Fe1 Ni1 Ti2 in P4/mmm, tetragonal was studied in r2SCAN, where its net magnetic moment μ equals 0.09 μB/atom.